Mo3 Re1 S6 Te2 (space group P1) by PBEsol+DMFT → largest screened d-shell local moment in the paramagnetic phase 0.104 μB, largest instantaneous d-shell moment m_inst 1.750 μB
LaMn2BSi2 (space group P4/mmm), Ga substituting for Si, 1 in 8 by PBEsol+DMFT → largest screened d-shell local moment in the paramagnetic phase 0.745 μB, largest instantaneous d-shell moment m_inst 2.006 μB
Hf2 O8 Ti1 W1 (space group Pm), niobium-for-hafnium substitution (site 1 of 2), 1 in 4 by PBEsol+DMFT → largest screened d-shell local moment in the paramagnetic phase 0.304 μB, largest instantaneous d-shell moment m_inst 1.358 μB
Mo2GaC MAX phase (space group P63/mmc), Bi substituting for Mo, 1 in 16 by PBEsol+DMFT → largest screened d-shell local moment in the paramagnetic phase 0.142 μB, largest instantaneous d-shell moment m_inst 1.762 μB